- Σ25 (430)[001] symmetric tilt grain boundary in CsCl-type IrAl: RPBE (remark: not checked against measurements; a lower structure may exist; may depend on the cell's size) grain boundary energy 1.190 J/m²
- perovskite SrTiO3 with 3 Ca for Sr in 8 formula units, one quasi-random cell, stress-free, space group Pm, pseudocubic axes a ≤ b ≤ c: DFT (LDA) (remark: the same calculation in PBEsol on the r2SCAN+rVV10 structure missed its lab check) optical relative permittivity parallel to a 6.29, bb component of the electronic dielectric tensor 6.19, ε∞ (E ∥ c) 6.31
- (100)-oriented anatase TiO2/HfO2 superlattice, 1 and 1 cation planes in turn, stress-free, space group P21/m, the ideal anatase cell's axes, single domain at 0 K and fixed strain: DFT-PBEsol (remark: the same calculation in r2SCAN+rVV10 missed its lab check) lowest principal static dielectric constant 12.6, intermediate principal static dielectric constant 27.4, ε_static (largest eigenvalue) 52.0
- bare alpha-Al2O3(0001), etch step *OH + *OH → *O + H2O(g) (H2O forming from OH and a neighbouring OH; once the site has reacted with 2 HCl), 1.37 nm² surface cell: r²SCAN+rVV10 oxygen-hydrogen distance in the transition-state geometry, for the bond that forms 0.99 Å, O-H separation at the saddle point (bond broken in the reaction) 1.99 Å, length of the shortest of 3 scissile O-Al bonds in the transition-state geometry 1.99 Å, length of the longest of 3 scissile O-Al bonds in the transition-state geometry 3.00 Å, lower bound on the magnitude of the transition-state imaginary frequency 112 cm⁻¹
- Al/Ge co-doped Hf0.5Zr0.5O2 (6.25/3.12 cat.%, antipolar o-phase, Pbca) with 1.56% of its O sites vacant for charge balance, cell and ions relaxed to zero stress, single Zr15Hf14Al2GeO63 SQS cell: HSE06 on r²SCAN+rVV10 geometries (remark: not checked against measurements) HOMO energy relative to the polar Pca2_1 phase, anion-aligned 0.07 eV, conduction band minimum relative to that of the polar Pca21 phase (aligned at the anions) 0.13 eV
- intermediate in the aqueous cleavage of the Si-O bond of Si(CH3)(OH)2-OSiH3 (a cluster model of a low-k organosilicate) by HF2⁻, 3 further explicit waters, etchant at 1 mol/L, associative path; at this point: adduct: ωB97M-V/SMD//B3LYP-D4 Wiberg bond index of the Si–O bond to the leaving group 0.43, charge of the central Si in Knizia's intrinsic atomic orbital scheme 1.82 e, IAO-derived partial atomic charge on the O being displaced -0.95 e, WBI of the newly formed Si–F bond 0.48
- wurtzite GaN with Sr on 8.33% of the cation sites and Zr on 8.33% of the cation sites, stress-free, one quasi-random Ga40Sr4Zr4N48 cell: r²SCAN+rVV10 (remark: not checked against measurements) unit-cell edge length a 3.281 Å, c 5.259 Å
- Si(111), with one H on each top Si atom, after adsorbing 2.6 HCl per nm², 1.15 nm² cell: RPBE//r²SCAN+rVV10 (remark: a rebuilt layer, which a real surface needn't reach; r2SCAN+rVV10 missed its lab check on level shifts) vacuum potential energy step change from the unmodified surface, relative to the deep-slab potential 0.38 eV
- a-SiO2 with 4.1 surface OH sites per nm², band of the Si-O stretch of OH bonded to Si (mixed with the bend of OH bonded to Si; wag of SiH2 bonded to two O; the lower in wavenumber of 2 such; one mode per cell) at the reacting site after the step O-H* + O-SiH3* → (O)2SiH2* + H2 (earlier: SiH3(NiPr2) binds at O-H and loses NiPr2 as HNiPr2), cell area 1.5 nm²: rev-vdW-DF2 (remark: one small patch, and a learned potential made the glass; the product may have lower forms) average length of the stretching bonds 1.619 Å
- adsorbed NiO(acac) on the nickel (111) surface, acac: acetylacetonate: rev-vdW-DF2 total net Bader charge summed over the adsorbate atoms -0.97 e, adsorbate-induced work function change, one adsorbate per 0.85 nm² -0.95 eV, maximum harmonic vibrational wavenumber of the adsorbate 3038 cm⁻¹
- free pair of neutral vanadium and selenium atoms, lowest-energy spin-unrestricted solution found: scalar-relativistic r²SCAN number of excess majority-spin electrons at a distance of 2 Å 3
- non-crystalline In–Ga–Zn oxide with [In]:[Ga]:[Zn] = 5:1:6, In atom (bonded to 6 O; 3.46 Å from the defect) at interstitial H (charge -1; as H on metal; nearest metals In at 1.9 Å, In at 1.9 Å, In at 2.8 Å, Zn at 3.0 Å and Zn at 3.2 Å): DFT-r2SCAN (remark: not checked against measurements; a learned potential made the glass; usually not the lowest form at this charge; without the cell's charged background, about 0.2 eV higher per unit of positive charge; with the core hole its sign may differ) In 1s XPS binding energy shift (initial-state approximation) referenced to the mean of all In sites in the defect-free film -0.12 eV, defect-induced initial-state shift in the In 1s binding energy of the same atom -0.01 eV
- decomposition of adsorbed Al(CH3)Cl2 to adsorbed AlCl2 and adsorbed CH3 on the Mo(321) surface: harmonic transition-state theory on rev-vdW-DF2 (remark: this method missed its lab check on barriers) log10(k1/s⁻¹), forward step, T = 200 °C 9.5, log10(k1/s⁻¹), forward step, T = 300 °C 10.1, log10(k1/s⁻¹), forward step, T = 400 °C 10.6, log₁₀(k_−1/s⁻¹), reverse step, per site with θ = 1 for each reacting adsorbate, T = 300 °C 5.1, log10 of the reactive sticking coefficient at 300 °C 0.0
- gas-phase dissociative ionization e⁻ + 1-C4F8 → CF3CFCFCF2⁺ + F + 2 e⁻, parent molecule: octafluoro-1-butene: B2GP-PLYP-D3(BJ)//ωB97X-D3(BJ) (remark: this method's mean absolute error is over its lab check's limit) thermochemical threshold at 0 K 12.82 eV
- wurtzite AlN alloyed with B at 12.5% of the cation sites, fully relaxed, single Al42B6N48 SQS, single domain: DFT-r2SCAN (remark: not checked against measurements) elastic stiffness C11 427 GPa, elastic stiffness C12 143 GPa, elastic stiffness C13 114 GPa, elastic stiffness C33 403 GPa, elastic stiffness C44 130 GPa
- amorphous In-Ga-Zn oxide (In:Ga:Zn = 4:2:3), Ga atom (neighbours O at 1.80, 1.83 and 1.93 Å; nearest metal Zn at 2.78 Å; 1.67 Å from the defect) with the most spin in its sphere at an O vacancy (charge +1; the missing O was bonded to 1 In, 1 Ga and 2 Zn; nearest metals Ga at 1.7 Å, Zn at 2.1 Å, Zn at 2.2 Å, In at 2.4 Å and Zn at 3.5 Å): HSE06 on r²SCAN geometries (remark: not checked against measurements; a learned potential made the glass; this method's Ga and In couplings were 30 to 70% too small in two measured radicals; the isotropic part lacks core polarization; this form is never the stable one in HSE06) isotropic ⁶⁹Ga hyperfine interaction A_iso 1818 MHz, ⁶⁹Ga hyperfine tensor eigenvalue closest to zero 1745 MHz, gallium-69 principal hyperfine parameter A of intermediate magnitude 1749 MHz, ⁶⁹Ga hyperfine principal value (largest in magnitude) 1961 MHz